Computed values

hybrid DFT (HSE06) predicts that Tc on Ga's site in InGaZnO4 (P2/m) (Ga and Zn ordered in rows, charge 0, spin 2, about Cs symmetry, nucleus: Ga with 5 O at 1.84 to 2.23 Å, 3.41 Å from the atom with the most spin, mean of 2 alike) (remark: the isotropic part lacks core polarization) has an isotropic ⁶⁹Ga hyperfine coupling a of 29.9 MHz and an axial ⁶⁹Ga hyperfine coupling b (A∥ = a + 2b) of 1.23 MHz.

r²SCAN on HSE06 geometries predicts that Ca on Ga's site next to a vacancy of Ga in beta-Ga2O3 (C2/m) (charge -1, spin 1/2, on the Ga site with 4 O at a mean 1.84 Å and the Ga site with 6 O at a mean 2.00 Å, about C1 symmetry, nucleus: Ga with 6 O at 1.93 to 2.18 Å, 2.18 Å from the atom with the most spin) (remark: the isotropic part lacks core polarization; in a test radical the isotropic part was over 25% off the all-electron value) has an isotropic ⁶⁹Ga hyperfine coupling a of -14.0 MHz and an axial ⁶⁹Ga hyperfine coupling b (A∥ = a + 2b) of 1.70 MHz.

hybrid DFT (HSE06) gives Sc on Ga's site next to interstitial N in wurtzite GaN (P63mc) (charge 0, spin 1/2, about C1 symmetry, nucleus: Ga with 4 N at 1.92 to 1.94 Å, 2.75 Å from the atom with the most spin) (remark: the isotropic part lacks core polarization) an isotropic ⁶⁹Ga hyperfine coupling a of 164 MHz and an axial ⁶⁹Ga hyperfine coupling b (A∥ = a + 2b) of 18.1 MHz.

PBEsol on HSE06 geometries gives a palladium-on-gallium substitution in zinc-blende GaAs (charge 0, spin 3/2, about Td symmetry, nucleus: Ga with 4 As at 2.45 to 2.46 Å, 3.99 Å from the atom with the most spin, mean of 12 alike) (remark: the ground state is unsure; the isotropic part lacks core polarization) an isotropic ⁶⁹Ga hyperfine coupling a of 14.6 MHz and an axial ⁶⁹Ga hyperfine coupling b (A∥ = a + 2b) of 1.87 MHz.